DFT-PBE gives K2S in Fm-3m a shear modulus (Hill average) of 9.71 GPa, a Young's modulus (Hill average) of 24.77 GPa, an elastic constant C11 of 34.23 GPa, an elastic constant C12 of 10.49 GPa and an elastic constant C44 of 8.49 GPa.
MACE-MPA-0 (machine-learned potential) gives Heusler MnRh2Sn a shear modulus (Hill average) of 40.51 GPa, a Young's modulus (Hill average) of 113.2 GPa, an elastic constant C11 of 196.9 GPa, an elastic constant C12 of 177.9 GPa, an elastic constant C44 of 94.26 GPa and a Poisson's ratio (Hill average) of 0.398.
MACE-MPA-0+D3(BJ) (machine-learned potential) gives MgSe3Zn2 in #156 a shear modulus (Hill average) of 20.67 GPa, a Young's modulus (Hill average) of 55.47 GPa, an elastic constant C11 of 89.24 GPa, an elastic constant C12 of 48.43 GPa, an elastic constant C13 of 36.91 GPa and an elastic constant C33 of 104.0 GPa.
PW91 predicts that hexagonal-diamond Ge in P63/mmc (remark: doubtful) has a shear modulus (Hill average) of 38.20 GPa, a Young's modulus (Hill average) of 94.28 GPa, a Poisson's ratio (Hill average) of 0.234, a Vickers hardness (empirical estimate) of 5.769 GPa, a longitudinal speed of sound in a polycrystal of 4.690 km/s and a transverse speed of sound in a polycrystal of 2.764 km/s. As measured, Ge (Fd-3m) has a shear modulus of 54.8 GPa, a Young's modulus of 128 GPa, a longitudinal speed of sound of 5400 m/s and a transverse speed of sound of 3.1 km/s (293 K). As measured, Ge (diamond, Fd-3m) has a Poisson's ratio of 0.26 (300 K) and a Knoop hardness of 800 kgf/mm² (298 K).
SevenNet-l3i5 (machine-learned potential) gives BeHg2SeTe2 in #119 a shear modulus (Hill average) of 15.36 GPa, a Young's modulus (Hill average) of 41.34 GPa, an elastic constant C11 of 68.12 GPa, an elastic constant C12 of 25.54 GPa, an elastic constant C13 of 38.04 GPa and an elastic constant C33 of 62.17 GPa.
vdW-DF-C09 gives Nowotny–Juza LiPZn (on the lattice of LiZnAs) a shear modulus (Hill average) of 42.28 GPa, a Young's modulus (Hill average) of 96.19 GPa, an elastic constant C11 of 101.5 GPa, an elastic constant C12 of 15.60 GPa and an elastic constant C44 of 41.83 GPa.
PET-OMat-S (machine-learned potential) gives Co2RuTa in #123 a shear modulus (Hill average) of 118.2 GPa, a Young's modulus (Hill average) of 303.9 GPa, an elastic constant C11 of 336.0 GPa, an elastic constant C12 of 217.6 GPa, an elastic constant C13 of 168.9 GPa and an elastic constant C33 of 339.8 GPa.
PET-OMat-S (machine-learned potential) predicts that BIn2OZr4 in #164 has a shear modulus (Hill average) of 41.32 GPa, a Young's modulus (Hill average) of 107.8 GPa, an elastic constant C11 of 130.1 GPa, an elastic constant C12 of 56.29 GPa, an elastic constant C13 of 76.49 GPa and an elastic constant C33 of 162.7 GPa.
PET-OMat-S (machine-learned potential) predicts that Cd2CrMnPt2 in #160 (remark: not the ground state) has a shear modulus (Hill average) of 16.64 GPa, a Young's modulus (Hill average) of 47.52 GPa, an elastic constant C11 of 128.8 GPa, an elastic constant C12 of 96.23 GPa, an elastic constant C13 of 102.6 GPa and an elastic constant C33 of 132.6 GPa.
PET-OMat-S (machine-learned potential) predicts that ordered SrZn2.5Cd2.5 in #187 has a shear modulus (Hill average) of 15.36 GPa, a Young's modulus (Hill average) of 41.15 GPa, an elastic constant C11 of 55.31 GPa, an elastic constant C12 of 32.02 GPa, an elastic constant C13 of 35.08 GPa and an elastic constant C33 of 73.46 GPa.
SevenNet-0 (machine-learned potential) predicts that Co2Ge8Ni3Pd3 in #6 has a shear modulus (Hill average) of 26.43 GPa, a Young's modulus (Hill average) of 74.28 GPa, a Poisson's ratio (Hill average) of 0.405, a longitudinal speed of sound in a polycrystal of 4.413 km/s, a transverse speed of sound in a polycrystal of 1.762 km/s and an elastic Debye temperature of 243.4 K.
MACE-MPA-0 (machine-learned potential) predicts that NaAsS2 in R-3m (at 4.5 GPa) has a shear modulus (Hill average) of 35.35 GPa, a Young's modulus (Hill average) of 90.56 GPa, an elastic constant C11 of 130.2 GPa, an elastic constant C12 of 41.77 GPa, an elastic constant C13 of 49.31 GPa and an elastic constant C33 of 87.53 GPa.
MACE-MPA-0 (machine-learned potential) gives ordered Zr0.5Hf0.5N in #123 a shear modulus (Hill average) of 124.4 GPa, a Young's modulus (Hill average) of 322.9 GPa, an elastic constant C11 of 418.9 GPa, an elastic constant C12 of 224.9 GPa, an elastic constant C13 of 151.0 GPa and an elastic constant C33 of 507.9 GPa.
DFT-PBE predicts that Pb3SnSe4 in P4/mmm (remark: doubtful) has a shear modulus (Hill average) of 25.01 GPa, a Young's modulus (Hill average) of 63.60 GPa, an elastic constant C11 of 78.95 GPa, an elastic constant C12 of 50.62 GPa, an elastic constant C13 of 11.16 GPa and an elastic constant C33 of 113.6 GPa.
MACE-MPA-0 (machine-learned potential) predicts that CuLi2NaO2 in #107 has a shear modulus (Hill average) of 28.51 GPa, a Young's modulus (Hill average) of 73.80 GPa, an elastic constant C11 of 100.4 GPa, an elastic constant C12 of 21.92 GPa, an elastic constant C13 of 44.50 GPa and an elastic constant C33 of 128.2 GPa.
PET-OMat-S (machine-learned potential) predicts that HfNi3Zr2 in #38 has a shear modulus (Hill average) of 40.02 GPa and a Young's modulus (Hill average) of 109.7 GPa.